Simulation summary

1. tetragonal Ag6ZnIn2 (P42/mnm, no. 136): r2SCAN plasma frequency 7.58 eV, r.m.s. Fermi speed 12.1 ×10⁵ m/s, ρλ 10.7 ×10⁻¹⁶ Ω m², minimum plasma frequency 7.55 eV, ω_p,max 7.59 eV, ρλ along the most favorable axis 10.7 ×10⁻¹⁶ Ω m²
2. afwillite (Ca3Si2O6(OH)2·2H2O): r2SCAN effective electron mass at 10° to the ab-plane normal 0.47 m0, m_e* perpendicular to that axis 0.49 m0
3. tetragonal Sc3ZrAl2 (P4/mmm, no. 123): r2SCAN width of the hyperbolic region 0.00 eV, absorptive part ε_2 of the interband dielectric function averaged from 800 to 2500 nm 32
4. orthorhombic Ag6InBi (Pmm2, no. 25): r2SCAN average Ag Bader charge -0.09 e, average In Bader charge 0.39 e, average Bi Bader charge 0.14 e
5. monoclinic K3ThF7 (Cm, no. 8): r2SCAN E_f -3.7 eV/atom
6. orthorhombic BaPdGa (Pbcm, no. 57): r2SCAN σ_abs/V for a small spherical nanoparticle in water at λ = 400–700 nm 21 μm²/μm³, σ_abs/V for a small spherical nanoparticle in water at λ = 700–1350 nm 4.5 μm²/μm³
7. LaPdCu2 (Cmcm): r2SCAN real permittivity ε′ at 633 nm -3.0, imaginary dielectric function ε_2(633 nm) 16
8. MgBeS2 (P-4m2): HSE06 calculated band-gap energy 4.2 eV
9. trigonal LaGeTeO6 (P312, no. 149): HSE06 maximum magnitude of the atomic-sphere moment μ(Te) 0.14 Bohr magnetons, maximum magnitude of the atomic-sphere moment μ(O) 0.12 Bohr magnetons
10. Sc2Cu4Zn3 (C2/m): r2SCAN N(E_F) 0.48 per eV per atom
11. tetragonal BaIr4Si4 (I4/m, no. 87): r2SCAN absorptive part ε_2 of the interband dielectric function averaged from 800 to 2500 nm 23
12. triclinic C7H7ClN2S (P-1, no. 2): r2SCAN+SOC spin-splitting energy ΔE (VB) 0.00 meV, valence-band linear Rashba/Dresselhaus spin-splitting coefficient 0.00 eV Å, conduction-band spin splitting Δ_c 0.00 meV, spin-splitting strength α in the conduction band 0.00 eV Å